Simulation summary

tetragonal RbNiFeAs$_{2}$ in I-4m2, No. 119, on the lattice of KNiFeAs2; LAK; density of electronic states g(E) within roughly 0.2 eV on either side of the Fermi level 0.398 states/eV per atom
breithauptite (NiSb) in P63/mmc, -2% uniaxial strain along [0001]; LDA; density of electronic states g(E) within roughly 0.2 eV on either side of the Fermi level 0.501 states/eV per atom; average v$_{F}$ 6.098 10⁵ m/s; E(ε) − E(0) 3.916 meV per atom; applied uniaxial stress (σ > 0 for tension) -3.459 GPa
orthorhombic P (phosphorus) in Cmce, No. 64, +1% biaxial strain in the (010) plane; TPSS; density of electronic states g(E) within roughly 0.2 eV on either side of the Fermi level 0.035 states/eV per atom
orthorhombic TaV$_{2}$CN$_{2}$ in Amm2, No. 38, on the lattice of TaW2CN2; PBEsol; density of electronic states g(E) within roughly 0.2 eV on either side of the Fermi level 0.693 states/eV per atom
Co3Ag in Pmmm, +3% biaxial strain in the (001) plane, other dimensions held; PBE; density of electronic states g(E) within roughly 0.2 eV on either side of the Fermi level 1.091 states/eV per atom; average v$_{F}$ 2.822 10⁵ m/s; spin polarization P close to the Fermi level -71.05 %; max. atomic spin moment m$_{s}$ 1.765 μB
hexagonal Li$_{2}$AsCl in P-6m2, No. 187, at 2 GPa; r2SCAN (remark: doubtful); density of electronic states g(E) within roughly 0.2 eV on either side of the Fermi level 0.089 states/eV per atom
TaTe2 in P63/mmc; r²SCAN+rVV10; density of electronic states g(E) within roughly 0.2 eV on either side of the Fermi level 0.844 states/eV per atom
bcc niobium, +1.5% biaxial strain in the (001) plane, other dimensions held; WC; density of electronic states g(E) within roughly 0.2 eV on either side of the Fermi level 1.526 states/eV per atom; average v$_{F}$ 5.541 10⁵ m/s
orthorhombic cobalt diantimonide, -1% biaxial strain in the (010) plane; PBEsol; density of electronic states g(E) within roughly 0.2 eV on either side of the Fermi level 0.296 states/eV per atom; E(ε) − E(0) 3.311 meV per atom; average in-plane stress (tensile positive) -2.704 GPa
Cu3Al5 in Pm, -1.2% biaxial strain in the (001) plane; PBE; density of electronic states g(E) within roughly 0.2 eV on either side of the Fermi level 0.293 states/eV per atom; E(ε) − E(0) 2.307 meV per atom; average in-plane stress (tensile positive) -2.066 GPa
SnRuSr2O6 in I4/m, -0.8% uniaxial strain along [001]; PBEsol; density of electronic states g(E) within roughly 0.2 eV on either side of the Fermi level 0.427 states/eV per atom; spin polarization P close to the Fermi level -99.12 %; max. atomic spin moment m$_{s}$ 1.355 μB
Si2SeCTe5 in P3m1; LDA (remark: doubtful); density of electronic states g(E) within roughly 0.2 eV on either side of the Fermi level 0.156 states/eV per atom
tetragonal CaSrMn$_{2}$O$_{6}$ in P4/mmm, No. 123; LAK (remark: not the ground state; doubtful); density of electronic states g(E) within roughly 0.2 eV on either side of the Fermi level 0.129 states/eV per atom; spin polarization P close to the Fermi level -42.25 %
rhombohedral TiAl$_{3}$O$_{6}$ in R3, No. 146; revPBE; density of electronic states g(E) within roughly 0.2 eV on either side of the Fermi level 0.425 states/eV per atom; spin polarization P close to the Fermi level 100 %; max. atomic spin moment m$_{s}$ 0.775 μB
cubic InSe (indium monoselenide) in Fm-3m, No. 225, on the lattice of InTe; PBE; density of electronic states g(E) within roughly 0.2 eV on either side of the Fermi level 0.601 states/eV per atom
rhombohedral ZrVN$_{2}$ in R-3m, No. 166, at 8 GPa; PBEsol; density of electronic states g(E) within roughly 0.2 eV on either side of the Fermi level 0.464 states/eV per atom; average v$_{F}$ 4.698 10⁵ m/s